Calculations on HfNb3O6 (R-3) with r2SCAN yield a per cent change in a-axis length for a unit-cell volume change of 1 per cent of 0.32 and a % change in c per 1% change in cell volume of 0.37.
Calculations on the O 1s core level of perovskite SrSnO3 (Pnma) (reference: IrO2, in space group 136) with r2SCAN yield a binding energy relative to the valence band maximum of 527.91 eV, a core-level binding energy shift of -2.09 eV, an initial-state term of the binding energy shift ΔEB of -3.76 eV and a relaxation contribution to the binding energy shift of 1.66 eV.
Calculations on SrCo6O11 (P63/mmc) with r2SCAN+U yield an atomic volume of 10 Å³ per atom.
With r2SCAN, we obtain for MnGa2S4 (P-42m) (600 K) a κL along a in a single 100 nm grain of 5.1 W m-1 K-1, a grain-interior phonon thermal conductivity parallel to b at 100 nm grain size of 5.1 W m-1 K-1 and an intragrain lattice thermal conductivity along c for a grain size of 100 nm of 2.3 W m-1 K-1.